Simulation summary

Formula & Symmetry & System & Functional & Remark & Result \\
\hline
In6N4PAs & P3m1 & O substituting for N (site 3 of 4), 1 in 12 & LAK & doubtful: it includes the strain energy of another functional's geometry & substitution energy -2.67 eV \\
Pb3CdSSe3 & - & sheet & HLE17 & doubtful & ionization energy 5.82 eV \\